First-principles data

| Compound | Space group | Functional | Small-sphere absorption in water over the 400–700 nm range [μm²/μm³] | Small-sphere absorption in water over the 700–1350 nm range [μm²/μm³] |
|---|---|---|---|---|
| CoNiZnGe | F-43m | r2SCAN | 17 | 9.2 |
| rhombohedral CaMg2Zn2In2 | R-3m | r2SCAN | 13 | 3.6 |
| tetragonal Pd6CuAl | P4/mmm | r2SCAN | 19 | 4.3 |
| tetragonal MnAg3Au4 | I4/mmm | r2SCAN | 27 | 2.3 |